β-Ga2O3 (space group C2/m), Ag on Ga's site, charge 0, spin 1, on the Ga site with 6 O at a mean 2.00 Å, about Cs symmetry, nucleus: O with 3 Ga at 1.86 to 2.05 Å and 1 Ag at 2.18 Å, 2.18 Å from the atom with the most spin, mean of 2 alike
functional: HSE
Fermi contact hyperfine coupling a_iso of ¹⁷O: -28.5 MHz
¹⁷O anisotropic hfi parameter (A∥ − a)/2: -13.2 MHz
¹⁷O quadrupolar coupling constant C_Q: -2.23 MHz
nuclear quadrupole coupling asymmetry η: 0.40
∫(ρ↑ − ρ↓) dV over the atom's Voronoi cell: 0.148 electrons
atomic s spin population ρ_s (PAW sphere): 0.008 electrons

OH-terminated α-Al₂O₃(0001) with 15.3 bridging OH nm⁻², band of the Mo-F stretch of F bonded to Mo (the lower in wavenumber of 2 such; one mode per cell) at the reacting site after the step O-H* + MoF6 → O-MoF5* + HF, 1.4 nm² cell
functional: r2SCAN+rVV10
remark: the product may have lower forms
mean bond distance of the stretching bonds: 1.891 Å
Cartesian harmonic force constant k coupling the two atoms along their bond: 17.9 eV/Å²

Si₃H₈* dissociating into SiH₃SiH₂* and SiH₃* on Si-terminated RhSi (MnP type) (011) (indexed with b < a < c) precovered with 12.6 Si per square nanometre, 1.58 nm² cell
functional: optB88-vdW//rev-vdW-DF2
remark: the same calculation in rev-vdW-DF2 missed its lab check on clean surfaces' barriers; the search may have missed a lower arrangement of the layer
forward barrier E_a,fwd, referenced to the adsorbed reactant: 0.85 eV
activation energy of the reverse reaction from the separately adsorbed products: 1.81 eV
apparent activation barrier, referenced to the gas-phase reactant: 0.15 eV

gallium zinc oxide (amorphous, 1 Ga per 1 Zn), Ga atom (bonded to 4 O at 1.84 to 1.91 Å) (the higher in coupling of 2 such), defect-free, quenched sample 8
functional: LAK on r2SCAN geometries
remark: such values missed their lab check; a learned potential made the glass
quadrupole interaction constant C_Q of the ⁷¹Ga nucleus: 10.4 MHz

(CH₃)₂NNH₂* → CH₃N(CH₂)NH₂* + H* on Ru(0001) precovered with 1.3 dmpd nm⁻², 1.59 nm² cell, dmpd: 2,4-dimethylpentadienyl
functional: r2SCAN+rVV10//rev-vdW-DF2
remark: the same calculation in rev-vdW-DF2 missed its lab check on clean surfaces' barriers; the clean surface's cell may differ in width
transition-state destabilisation relative to the clean surface, both energies referenced to the gas (positive = less stable): 0.45 eV

gallium zinc oxide (amorphous, 1 Ga per 2 Zn), Ga atom (neighbours O at 1.85, 1.86 and 1.93 Å; H at 1.54 Å; nearest metal Ga at 3.03 Å; 1.54 Å from the defect) at an O vacancy holding one H (charge -1; as H on metal; the missing O was bonded to 1 Ga and 3 Zn; nearest metals Zn at 1.8 Å, Zn at 1.9 Å, Zn at 1.9 Å, Ga at 2.3 Å and Zn at 3.2 Å)
functional: r2SCAN ΔSCF
remark: not checked against measurements; a learned potential made the glass; metals trap two of the electrons, and in HSE06 such forms are almost never as stable as charge +1; without the cell's charged background, about 0.2 eV higher per unit of positive charge
XPS chemical shift ΔE_b of the Ga 2p level relative to its mean in the defect-free film: -0.33 eV

4H-silicon carbide, fluorine–titanium complex (Fᵢ–Ti_{Si}), 4H polytype, charge +1, on the Si site with 4 C at 1.88 to 1.89 Å, atom: Ti with 1 F at 1.86 Å, 4 C at 1.99 to 2.11 Å and 3 Si at 2.55 Å, part of the defect
functional: r2SCAN ΔSCF
remark: such values missed their lab check, which had only other elements
Ti 2p core-level binding energy shift relative to substitutional Ti on the Si site in charge state 0: 0.25 eV
initial-state contribution to the Ti 2p core-level shift relative to substitutional Ti on the Si site in charge state 0: 0.25 eV
core-hole screening contribution to the Ti 2p binding-energy shift with respect to substitutional Ti_Si with charge 0: 0.00 eV

clean Co(0001), reaction WF6 → WF5* + F* (dissociative adsorption), 0.84 nm² cell
functional: transition-state theory on RPBE//r2SCAN+rVV10
remark: r2SCAN+rVV10 missed its lab check on barriers; a higher saddle may lie on the way; the saddle covers only a later part of the step
log rate (base 10, s⁻¹ per free site) with the gas at 1 Torr as the initial state, at 100 °C: -19.9
log rate (base 10, s⁻¹ per free site) with the gas at 1 Torr as the initial state, at 200 °C: -15.5
log rate (base 10, s⁻¹ per free site) with the gas at 1 Torr as the initial state, at 300 °C: -12.7
log rate (base 10, s⁻¹ per free site) with the gas at 1 Torr as the initial state, at 400 °C: -10.6

CH₃CHCHC adsorbed on the Al/Cu-terminated (001) surface of η2-CuAl, indexed with b < c < a
functional: rev-vdW-DF2
remark: this method missed its lab check
reaction energy of formation from gaseous CH₄ and gaseous H₂: 4.37 eV

zinc blende ZnS(110), unpassivated, etch step *ZnCl + HCl(g) → *ZnCl-Cl + H (on 1 S) (HCl splitting its H-Cl bond; once the site has reacted with 1 HCl), 1.22 nm² cell
functional: ωB97M-V//r2SCAN+rVV10
remark: not checked against measurements
binding energy of the reactant on the surface before reaction (negative if bound): -0.54 eV
reaction energy relative to the separated reactants: -0.30 eV

amorphous In-Ga oxide (In:Ga = 1:5), O atom (bonded to 1 In and 2 Ga; 2.96 Å from the defect) at interstitial H (charge -1; as H on metal; nearest metals Ga at 1.5 Å, Ga at 2.3 Å, Ga at 2.9 Å, Ga at 3.3 Å and In at 3.4 Å)
functional: HSE06 on r2SCAN geometries
remark: such values missed their lab check; a learned potential made the glass; usually not the lowest form at this charge
¹⁷O quadrupolar coupling constant C_Q: 6.33 MHz

gas-phase dissociation SiMe3(hfac) → SiMe3 + hfac, hfac: hexafluoroacetylacetonato
functional: PBE0-D3(BJ)//ωB97X-D3(BJ)
remark: not checked against measurements
bond dissociation energy at 0 K: 4.41 eV